{"compound": "α-cristobalite SiO2(101) with 4.9 single silanols per nm²", "system": "loss peak (mostly the antisymmetric Si-O stretch of O bonded to two Si) in the infrared difference spectrum (after less before, reacting groups only, field normal to the surface, 20 cm-1 line width) of the step O-SiMe3* + AlCl3 → O-AlCl2* + SiMe3Cl (earlier: SiMe3(NMe2) binds at O-H and loses NMe2 as HNMe2), 1.6 nm² cell", "method": "r2SCAN+rVV10", "remark": "not checked against measurements; the product may have lower forms", "infrared intensity lost (per cell, as that of one line of the same height) [km/mol]": 410}
{"compound": "Si(100)-(2×1) with the dangling bond of each dimer atom saturated by H", "system": "loss peak (mostly the Si-H stretch of SiH bonded to three Si) in the infrared difference spectrum (after less before, reacting groups only, field normal to the surface, 20 cm-1 line width) of the step Si-H* + B2H6 → Si-B2H5* + H2, 1.2 nm² supercell", "method": "r2SCAN+rVV10", "remark": "not checked against measurements; the product may have lower forms", "infrared intensity lost (per cell, as that of one line of the same height) [km/mol]": 18}